1. Hg3PbS4 (#221): PET-OMat-S (machine-learned potential) (remark: doubtful: the cell and its end members may not have kept one structure) enthalpy of mixing ΔH_mix from the Fm-3m end members PbS and HgS 23.30 meV per atom
2. HgPb3S4 (Pm-3m): PET-OMat-S (machine-learned potential) (remark: doubtful: the cell and its end members may not have kept one structure) enthalpy of mixing ΔH_mix from the Fm-3m end members PbS and HgS 24.93 meV per atom
3. HgPbS2 (#123): PBE (remark: doubtful: it includes the strain energy of another functional's geometry) enthalpy of mixing ΔH_mix from the Fm-3m end members PbS and HgS 25.19 meV per atom